Co2Pd (space group #123), constrained to the Co2Cu lattice / TPSS / density of electronic states g(E) within roughly 0.2 eV on either side of the Fermi level 1.291 states/eV per atom / average electron speed at the Fermi level 2.841 10⁵ m/s / spin polarization near EF -78.55 % / largest on-site spin moment 1.859 Bohr magnetons
CuMg4Se5 (space group #139), biaxial ε∥ = -0.75%, (001) plane / DFT (PBEsol) / density of electronic states g(E) within roughly 0.2 eV on either side of the Fermi level 0.311 states/eV per atom / strain energy per atom 0.999 meV/atom / mean in-plane stress σ∥ (positive = tensile) -1.134 GPa
MoReSe4 (space group #187) / DFT (r2SCAN) / density of electronic states g(E) within roughly 0.2 eV on either side of the Fermi level 0.552 states/eV per atom
LaSi2 (space group #191) / DFT (PBE) / density of electronic states g(E) within roughly 0.2 eV on either side of the Fermi level 0.742 states/eV per atom
N2PbV (space group #166) / DFT (PBE) (remark: doubtful) / density of electronic states g(E) within roughly 0.2 eV on either side of the Fermi level 0.313 states/eV per atom
ordered Hf1.5Ti1.5N2 (space group #155), at 8 GPa / DFT (PBEsol) / density of electronic states g(E) within roughly 0.2 eV on either side of the Fermi level 0.391 states/eV per atom
GaNbS4, sheet / DFT (PBEsol) / density of electronic states g(E) within roughly 0.2 eV on either side of the Fermi level 0.598 states/eV per atom
HfN3NbV (space group #44), at 16 GPa / MS2 / density of electronic states g(E) within roughly 0.2 eV on either side of the Fermi level 0.450 states/eV per atom
In2NSb (space group #8) / DFT-LDA / density of electronic states g(E) within roughly 0.2 eV on either side of the Fermi level 0.196 states/eV per atom
ordered Hf0.5Zr0.5TaSi2 (space group #6) / DFT-LDA / density of electronic states g(E) within roughly 0.2 eV on either side of the Fermi level 0.394 states/eV per atom
α-SiZr (space group #62), +1.12% shear deformation between [010] and [100] / DFT (PBEsol) / density of electronic states g(E) within roughly 0.2 eV on either side of the Fermi level 0.265 states/eV per atom / strain energy per atom 1.026 meV/atom / stress in shear 1.700 GPa
CuGa2 (space group #123) / AM05 / density of electronic states g(E) within roughly 0.2 eV on either side of the Fermi level 0.353 states/eV per atom / average electron speed at the Fermi level 10.62 10⁵ m/s
CoNiSi2 (space group Pmm2), +1.5% shear strain between [001] and [010] / DFT (PBEsol) / density of electronic states g(E) within roughly 0.2 eV on either side of the Fermi level 0.410 states/eV per atom / average electron speed at the Fermi level 3.635 10⁵ m/s / spin polarization near EF -24.42 % / largest on-site spin moment 0.283 Bohr magnetons
B2 CoHf / DFT (r2SCAN) (remark: doubtful) / density of electronic states g(E) within roughly 0.2 eV on either side of the Fermi level 0.392 states/eV per atom / spin polarization near EF 64.49 %
C2Cd2Co3Fe3 (space group #99) / WC / density of electronic states g(E) within roughly 0.2 eV on either side of the Fermi level 0.823 states/eV per atom / spin polarization near EF -61.15 % / largest on-site spin moment 1.512 Bohr magnetons
ordered Ga0.25Al0.75Sb (space group #25) / DFT (PBEsol) / density of electronic states g(E) within roughly 0.2 eV on either side of the Fermi level 0.548 states/eV per atom
Al2CuRu (space group #67), -1.2% [100] uniaxial strain / DFT (r2SCAN) / density of electronic states g(E) within roughly 0.2 eV on either side of the Fermi level 0.438 states/eV per atom / strain energy per atom 1.962 meV/atom / stress along the uniaxial loading direction (positive for tension) -4.172 GPa
Al2O6TiY (space group #164) / WC (remark: doubtful: the average over energy may be far from the value at the Fermi level itself, and can even change the other way) / density of electronic states g(E) within roughly 0.2 eV on either side of the Fermi level 0.282 states/eV per atom
CoPd2NiGe4 (space group Pm), at 12 GPa / DFT (PBE) / density of electronic states g(E) within roughly 0.2 eV on either side of the Fermi level 0.281 states/eV per atom
SnSi3 (space group C2) / DFT (r2SCAN) / density of electronic states g(E) within roughly 0.2 eV on either side of the Fermi level 0.122 states/eV per atom
CrN3VW (space group #156), constrained to the TaWCrN3 lattice / LDA (VWN) / density of electronic states g(E) within roughly 0.2 eV on either side of the Fermi level 0.620 states/eV per atom
ordered W0.5Mo0.5O2 (space group #65) / PW91 / density of electronic states g(E) within roughly 0.2 eV on either side of the Fermi level 0.309 states/eV per atom
Cr2Tl (space group #139), biaxial ε∥ = -1.5%, (001) plane / DFT (r2SCAN) / density of electronic states g(E) within roughly 0.2 eV on either side of the Fermi level 0.763 states/eV per atom / average electron speed at the Fermi level 3.604 10⁵ m/s / strain energy per atom 4.265 meV/atom / mean in-plane stress σ∥ (positive = tensile) -2.951 GPa
Bi2TiAlO6 (space group Fm-3m) / WC (remark: doubtful) / density of electronic states g(E) within roughly 0.2 eV on either side of the Fermi level 0.326 states/eV per atom
HfN3TiZr (space group #156) / DFT (PBEsol) / density of electronic states g(E) within roughly 0.2 eV on either side of the Fermi level 0.350 states/eV per atom
BaSb2 (space group #191) / DFT (r2SCAN) / density of electronic states g(E) within roughly 0.2 eV on either side of the Fermi level 0.559 states/eV per atom / average electron speed at the Fermi level 4.558 10⁵ m/s
AlCu (space group #166), (0001) plane strained biaxially by -3%, remaining dimensions unchanged / optB88-vdW / density of electronic states g(E) within roughly 0.2 eV on either side of the Fermi level 0.321 states/eV per atom / average electron speed at the Fermi level 9.115 10⁵ m/s / strain energy per atom 18.31 meV/atom / mean in-plane stress σ∥ (positive = tensile) -7.736 GPa
Cu2CoSn (space group Fm-3m), at 8 GPa / DFT (r2SCAN) (remark: doubtful: the run may have ended in a false, metastable or unconverged electronic or spin state) / density of electronic states g(E) within roughly 0.2 eV on either side of the Fermi level 0.829 states/eV per atom / average electron speed at the Fermi level 3.432 10⁵ m/s / spin polarization near EF -65.38 % / largest on-site spin moment 1.392 Bohr magnetons
HfMnV (space group #74), +2% [001] uniaxial strain / DFT (PBE) / density of electronic states g(E) within roughly 0.2 eV on either side of the Fermi level 0.654 states/eV per atom / strain energy per atom 2.885 meV/atom / stress along the uniaxial loading direction (positive for tension) 3.118 GPa
Co2InSb (space group #4) / DFT (PBEsol) (remark: doubtful: the average over energy may be far from the value at the Fermi level itself, and can even change the other way) / density of electronic states g(E) within roughly 0.2 eV on either side of the Fermi level 0.597 states/eV per atom
CoOPtSe (space group #160), +2.25% [1-100] uniaxial strain / optB88-vdW (remark: doubtful) / density of electronic states g(E) within roughly 0.2 eV on either side of the Fermi level 0.439 states/eV per atom
BrNiS, two-dimensional (2D) nanosheet / DFT (PBEsol) / density of electronic states g(E) within roughly 0.2 eV on either side of the Fermi level 0.643 states/eV per atom